First-principles data

Ba2Cu2USe5 (C2/m); r2SCAN+rVV10 and PBEsol+U; static dielectric constant ε_0 15.1
CeMg2H7 (P41212); r2SCAN and PBEsol+U; static dielectric constant ε_0 17.6